{"formula": "Cu2Sb-type MnAlGe", "sg": "P4/nmm", "case": "Fe atom occupying a Ge lattice site, site fraction 1/8", "xc": "DFT (PBEsol)", "substitution energy E_sub [eV]": 0.65}
{"formula": "Ti5NbCo4", "sg": "P4/mmm", "case": "(110) surface, 8.3 Å film", "xc": "DFT (PBEsol)", "electronic DOS in a window of about ±0.2 eV centered on the Fermi energy [states/eV per atom]": 0.923, "spin polarization around the Fermi energy [%]": 6.12, "largest atomic spin magnetic moment [μ_B]": 0.309}
{"formula": "monoclinic Au₃Cd₅", "sg": "C2/c", "case": "Sn atom occupying a Cd lattice site (6-fold site), site fraction 1/20", "xc": "DFT (PBEsol)", "remark": "doubtful", "electronic DOS in a window of about ±0.4 eV centered on the Fermi energy [states/eV per atom]": 0.245}
{"formula": "hexagonal Nb₂IrCo₃(101̄0) surface", "sg": "P6₃/mmc", "case": "thickness t = 12.3 Å", "xc": "DFT-LDA", "remark": "doubtful: it includes the strain energy of another functional's geometry", "surface energy per unit area [J m-2]": 3.11}
{"formula": "brownmillerite Ca₂Al₂O₅", "case": "As atom occupying an O lattice site (site 1 of 3), 5% As-doped", "xc": "r2SCAN meta-GGA", "total magnetization of the cell [μ_B]": 1, "largest atomic spin magnetic moment [μ_B]": 0.407}
{"formula": "W2Mo5", "sg": "I4/mmm", "case": "neutral W-on-Mo antisite (next to 8 Mo), 35-atom cell, Mo-rich", "xc": "r2SCAN meta-GGA", "formation energy [eV]": 0.01}
{"formula": "tetragonal V₃W", "sg": "P4/mmm", "case": "neutral W monovacancy, simulation box of 32 atoms", "xc": "r2SCAN meta-GGA", "electronic DOS in a window of about ±0.4 eV centered on the Fermi energy [states/eV per atom]": 1.288}
{"formula": "cubic WCr₄Ga", "sg": "F4̄3m", "case": "Pb atom occupying a Ga lattice site, site fraction 1/4", "xc": "MS2", "remark": "doubtful: it includes the strain energy of another functional's geometry", "substitution energy E_sub [eV]": 2.00}
{"formula": "MgYPdAg", "sg": "F-43m", "case": "(110) surface, 12.0 Å film", "xc": "r2SCAN+D3(BJ)", "WF [eV]": 3.36}
{"formula": "rhombohedral BaCu₂In(112̄0) surface", "sg": "R3̄m", "case": "thickness t = 4.5 Å", "xc": "DFT (PBEsol)", "electronic DOS in a window of about ±0.2 eV centered on the Fermi energy [states/eV per atom]": 0.890}
{"formula": "tetragonal Nb₂Pt₉Al", "sg": "P4/mmm", "case": "Zn atom occupying a Pt lattice site (site 3 of 4), site fraction 1/18", "xc": "HSE06 hybrid DFT", "electronic DOS in a window of about ±0.4 eV centered on the Fermi energy [states/eV per atom]": 0.536}
{"formula": "hexagonal WRh₃", "sg": "P6₃/mmc", "case": "Ga atom occupying a W lattice site, 16.7% Ga-doped", "xc": "r2SCAN+SOC", "electronic DOS in a window of about ±0.4 eV centered on the Fermi energy [states/eV per atom]": 0.685}